Calculated properties

formula & case & functional & remark & result \\
\hline
amorphous InGaZnO4 (cooled at 270 K/ps) & O atom (neighbours Ga at 1.93 Å (which has 5 O), Zn at 2.04 Å (4 O), In at 2.19 Å (6 O), In at 2.22 Å (6 O)), defect-free, quenched sample 4 & r2SCAN & not checked against measurements; a learned potential made the glass & initial-state O 1s core-level binding energy shift relative to the O average in the defect-free film 0.43 eV \\
amorphous In-Ga-Zn oxide (In:Ga:Zn = 1:3:2) & O atom (of a hydroxyl; neighbours Zn at 1.97 Å (which has 4 O), In at 2.11 Å (6 O); H at 0.984 Å; 0.98 Å from the defect) at interstitial H (charge +1; as a hydroxyl; nearest metals Zn at 2.5 Å, In at 2.7 Å, Zn at 2.8 Å, Ga at 3.0 Å and Zn at 3.0 Å) & r2SCAN & not checked against measurements; a learned potential made the glass; without the cell's charged background, about 0.2 eV higher per unit of positive charge; with the core hole its sign may differ & initial-state O 1s core-level binding energy shift relative to the O average in the defect-free film 0.50 eV; O 1s binding energy shift in the initial-state approximation, relative to the same atom without the defect 1.46 eV \\
a-In–Ga–Zn–O with cation ratio In:Ga:Zn = 5:1:6 & O atom (bonded to 2 In and 1 Zn; to 2 In and 2 Zn without the defect; 1.87 Å from the defect) at interstitial H (charge -1; as a hydroxyl; nearest metals Zn at 2.3 Å, Zn at 2.4 Å, Zn at 2.8 Å, Zn at 2.8 Å and In at 2.8 Å) & r2SCAN & not checked against measurements; a learned potential made the glass; it may ionize in a larger cell; metals trap two of the electrons, and in HSE06 such forms are almost never as stable as charge +1; includes a lasting rearrangement of the glass; without the cell's charged background, about 0.2 eV higher per unit of positive charge; with the core hole its sign may differ & initial-state O 1s core-level binding energy shift relative to the O average in the defect-free film -0.18 eV; O 1s binding energy shift in the initial-state approximation, relative to the same atom without the defect -0.10 eV \\
amorphous In2O3 & O atom (bonded to 3 In; 2.52 Å from the defect) at an O vacancy holding one H (charge +1; as H on metal; the missing O was bonded to 4 In; nearest metals In at 1.8 Å, In at 2.6 Å, In at 2.6 Å, In at 3.6 Å and In at 3.6 Å) & r2SCAN & not checked against measurements; a learned potential made the glass; includes a lasting rearrangement of the glass; without the cell's charged background, about 0.2 eV higher per unit of positive charge; with the core hole its sign may differ & initial-state O 1s core-level binding energy shift relative to the O average in the defect-free film -0.15 eV; O 1s binding energy shift in the initial-state approximation, relative to the same atom without the defect 0.16 eV \\
amorphous In-Zn mixed oxide with a molar In-to-Zn ratio of 2:1 & interstitial H (charge -1; with two electrons trapped on metals) & r2SCAN & not checked against measurements; a learned potential made the glass; without the cell's charged background, about 0.2 eV higher per unit of positive charge; with the core hole its sign may differ; most sites may ionize in a larger cell; some sites aren't minima in HSE06; most sites include a lasting rearrangement of the glass; most sites are probably less stable than at charge +1 & site-averaged initial-state chemical shift of the O 1s binding energy (mean for O up to 4 Å from the defect, OH groups excluded, relative to their own defect-free values, 8 defect sites) -0.09 eV; initial-state chemical shift of the O 1s binding energy (average for O up to 4 Å from the defect, OH groups excluded, relative to their own defect-free values, lower end of the range over 8 sites) -0.19 eV; initial-state O 1s BE shift (avg. over non-OH O within 4 Å of the defect vs. same atoms without it, max. of 8 sites) 0.05 eV \\
a-Ga$_{2}$O$_{3}$ & O atom (bonded to 3 Ga; 3.02 Å from the defect) at interstitial H (charge -1; as H on metal; nearest metals Ga at 1.6 Å, Ga at 2.1 Å, Ga at 2.8 Å, Ga at 2.8 Å and Ga at 3.5 Å) & r2SCAN & not checked against measurements; a learned potential made the glass; usually not the lowest form at this charge; without the cell's charged background, about 0.2 eV higher per unit of positive charge; with the core hole its sign may differ & initial-state O 1s core-level binding energy shift relative to the O average in the defect-free film 0.23 eV; O 1s binding energy shift in the initial-state approximation, relative to the same atom without the defect 0.15 eV \\
a-In–Ga–Zn–O with cation ratio In:Ga:Zn = 1:2:1 & O atom (bonded to 1 In, 1 Ga and 1 Zn; 3.64 Å from the defect) at an O vacancy holding one H (charge -1; as H on metal; the missing O was bonded to 1 In and 2 Ga; nearest metals In at 1.6 Å, Ga at 1.7 Å, Ga at 2.0 Å, Zn at 3.4 Å and In at 3.8 Å) & r2SCAN & not checked against measurements; a learned potential made the glass; metals trap two of the electrons, and in HSE06 such forms are almost never as stable as charge +1; without the cell's charged background, about 0.2 eV higher per unit of positive charge; with the core hole its sign may differ & initial-state O 1s core-level binding energy shift relative to the O average in the defect-free film -0.66 eV; O 1s binding energy shift in the initial-state approximation, relative to the same atom without the defect -0.15 eV \\
amorphous In-Ga-Zn oxide (In:Ga:Zn = 2:2:1) & O atom (bonded to 2 In and 1 Ga; 3.55 Å from the defect) at interstitial H (charge -1; as a hydroxyl; nearest metals In at 2.6 Å, In at 2.8 Å, In at 2.9 Å, Ga at 3.0 Å and In at 3.1 Å) & r2SCAN & not checked against measurements; a learned potential made the glass; the structure isn't a minimum in HSE06; metals trap two of the electrons, and in HSE06 such forms are almost never as stable as charge +1; includes a lasting rearrangement of the glass; without the cell's charged background, about 0.2 eV higher per unit of positive charge; with the core hole its sign may differ & initial-state O 1s core-level binding energy shift relative to the O average in the defect-free film 0.33 eV; O 1s binding energy shift in the initial-state approximation, relative to the same atom without the defect 0.16 eV \\
amorphous In-Zn mixed oxide with a molar In-to-Zn ratio of 1:3 & O atom (neighbours Zn at 1.88 Å (which has 3 O), Zn at 1.95 Å (4 O), Zn at 1.99 Å (4 O), Zn at 2.00 Å (4 O); 3.8 Å from the defect) at an O vacancy holding one H (charge -1; as H on metal; the missing O was bonded to 3 In and 1 Zn; nearest metals In at 1.7 Å, Zn at 2.0 Å, Zn at 2.2 Å, Zn at 2.7 Å and Zn at 3.0 Å) & r2SCAN & not checked against measurements; a learned potential made the glass; it may ionize in a larger cell; metals trap two of the electrons, and in HSE06 such forms are almost never as stable as charge +1; without the cell's charged background, about 0.2 eV higher per unit of positive charge; with the core hole its sign may differ & initial-state O 1s core-level binding energy shift relative to the O average in the defect-free film 0.61 eV; O 1s binding energy shift in the initial-state approximation, relative to the same atom without the defect 0.43 eV \\
amorphous In-Ga oxide (In:Ga = 1:1) & O atom (bonded to 3 In and 1 Ga; 3.62 Å from the defect) at an O vacancy holding two H (charge +2; as one H on metal and a hydroxyl; the missing O was bonded to 2 In and 1 Ga; nearest metals Ga at 1.9 Å, In at 2.3 Å, In at 2.3 Å, Ga at 3.6 Å and In at 3.7 Å) & r2SCAN & not checked against measurements; a learned potential made the glass; without the cell's charged background, about 0.2 eV higher per unit of positive charge; with the core hole its sign may differ & initial-state O 1s core-level binding energy shift relative to the O average in the defect-free film 0.63 eV; O 1s binding energy shift in the initial-state approximation, relative to the same atom without the defect 0.52 eV \\
a-In–Ga–Zn–O with cation ratio In:Ga:Zn = 10:1:1 & O atom (bonded to 3 In; to 4 In without the defect; 2.19 Å from the defect) at an O vacancy (charge 0; the missing O was bonded to 3 In; nearest metals In at 1.3 Å, In at 1.9 Å, In at 2.5 Å, In at 3.6 Å and In at 3.6 Å) & r2SCAN & not checked against measurements; a learned potential made the glass; includes a lasting rearrangement of the glass; with the core hole its sign may differ & initial-state O 1s core-level binding energy shift relative to the O average in the defect-free film -0.28 eV; O 1s binding energy shift in the initial-state approximation, relative to the same atom without the defect 0.07 eV \\
a-In–Ga–Zn–O with cation ratio In:Ga:Zn = 2:1:1 & O atom (bonded to 2 In and 1 Ga; 3.13 Å from the defect) at an O vacancy (charge 0; the missing O was bonded to 1 In, 1 Ga and 1 Zn; nearest metals Ga at 1.5 Å, In at 1.7 Å, Zn at 2.0 Å, Ga at 3.1 Å and Zn at 3.5 Å) & r2SCAN & not checked against measurements; a learned potential made the glass; with the core hole its sign may differ & initial-state O 1s core-level binding energy shift relative to the O average in the defect-free film -0.58 eV; O 1s binding energy shift in the initial-state approximation, relative to the same atom without the defect -0.05 eV \\
a-In–Ga–Zn–O with cation ratio In:Ga:Zn = 2:1:2 & O atom (bonded to 4 In; 3.45 Å from the defect) at an O vacancy (charge 0; the missing O was bonded to 1 In, 1 Ga and 2 Zn; nearest metals Zn at 1.5 Å, Ga at 1.7 Å, In at 1.9 Å, Zn at 2.6 Å and Zn at 3.6 Å) & r2SCAN & not checked against measurements; a learned potential made the glass; with the core hole its sign may differ & initial-state O 1s core-level binding energy shift relative to the O average in the defect-free film -0.06 eV; O 1s binding energy shift in the initial-state approximation, relative to the same atom without the defect -0.08 eV \\
amorphous Ga-Zn oxide (Ga:Zn = 2:1) & O atom (bonded to 3 Ga; 2.67 Å from the defect) at an O vacancy (charge 0; the missing O was bonded to 3 Ga; nearest metals Ga at 1.4 Å, Ga at 1.6 Å, Ga at 2.3 Å, Ga at 3.4 Å and Zn at 3.4 Å) & r2SCAN & not checked against measurements; a learned potential made the glass; with the core hole its sign may differ & initial-state O 1s core-level binding energy shift relative to the O average in the defect-free film -0.02 eV; O 1s binding energy shift in the initial-state approximation, relative to the same atom without the defect 0.00 eV \\
amorphous In-Ga-Zn oxide (In:Ga:Zn = 1:3:6) & O atom (bonded to 1 Ga and 2 Zn; 2.50 Å from the defect) at an O vacancy holding one H (charge -1; as H on metal; the missing O was bonded to 1 In, 2 Ga and 1 Zn; nearest metals Ga at 1.7 Å, Ga at 1.7 Å, Zn at 1.9 Å, In at 2.6 Å and Ga at 3.2 Å) & r2SCAN & not checked against measurements; a learned potential made the glass; metals trap two of the electrons, and in HSE06 such forms are almost never as stable as charge +1; without the cell's charged background, about 0.2 eV higher per unit of positive charge; with the core hole its sign may differ & initial-state O 1s core-level binding energy shift relative to the O average in the defect-free film -0.32 eV; O 1s binding energy shift in the initial-state approximation, relative to the same atom without the defect -0.30 eV \\
a-In–Ga–Zn–O with cation ratio In:Ga:Zn = 4:2:3 & O atom (neighbours Zn at 1.94 Å (which has 4 O), Ga at 1.99 Å (5 O), In at 2.06 Å (5 O); 2.38 Å from the defect) at an O vacancy holding one H (charge -1; as H on metal; the missing O was bonded to 3 In and 1 Zn; nearest metals In at 2.2 Å, In at 2.2 Å, Zn at 2.3 Å, In at 2.3 Å and Ga at 3.2 Å) & r2SCAN & not checked against measurements; a learned potential made the glass; it may ionize in a larger cell; metals trap two of the electrons, and in HSE06 such forms are almost never as stable as charge +1; without the cell's charged background, about 0.2 eV higher per unit of positive charge; with the core hole its sign may differ & initial-state O 1s core-level binding energy shift relative to the O average in the defect-free film -0.44 eV; O 1s binding energy shift in the initial-state approximation, relative to the same atom without the defect -0.79 eV \\
a-In–Ga–Zn–O with cation ratio In:Ga:Zn = 4:1:1 & O atom (bonded to 1 In, 1 Ga and 1 Zn; 3.31 Å from the defect) at an O vacancy (charge +2; the missing O was bonded to 3 In and 1 Ga; nearest metals Ga at 1.6 Å, In at 2.1 Å, In at 2.5 Å, In at 2.8 Å and In at 3.3 Å) & r2SCAN & not checked against measurements; a learned potential made the glass; without the cell's charged background, about 0.2 eV higher per unit of positive charge; with the core hole its sign may differ & initial-state O 1s core-level binding energy shift relative to the O average in the defect-free film 0.04 eV; O 1s binding energy shift in the initial-state approximation, relative to the same atom without the defect -0.11 eV \\
amorphous In-Ga oxide (In:Ga = 3:1) & O atom (bonded to 1 In and 2 Ga; 3.94 Å from the defect) at interstitial H (charge +1; as a hydroxyl; nearest metals In at 2.7 Å, In at 2.8 Å, In at 2.8 Å, In at 3.0 Å and In at 3.0 Å) & r2SCAN & not checked against measurements; a learned potential made the glass; includes a lasting rearrangement of the glass; without the cell's charged background, about 0.2 eV higher per unit of positive charge; with the core hole its sign may differ & initial-state O 1s core-level binding energy shift relative to the O average in the defect-free film -0.38 eV; O 1s binding energy shift in the initial-state approximation, relative to the same atom without the defect -0.25 eV \\
amorphous In-Ga-Zn oxide (In:Ga:Zn = 3:1:2) & O atom (bonded to 3 In and 1 Ga; 3.66 Å from the defect) at an O vacancy holding two H (charge +2; as one H on metal and a hydroxyl; the missing O was bonded to 1 In, 1 Ga and 2 Zn; nearest metals Zn at 1.7 Å, Ga at 2.0 Å, Zn at 2.1 Å, In at 3.0 Å and Ga at 3.4 Å) & r2SCAN & not checked against measurements; a learned potential made the glass; includes a lasting rearrangement of the glass; without the cell's charged background, about 0.2 eV higher per unit of positive charge; with the core hole its sign may differ & initial-state O 1s core-level binding energy shift relative to the O average in the defect-free film 0.06 eV; O 1s binding energy shift in the initial-state approximation, relative to the same atom without the defect 0.21 eV \\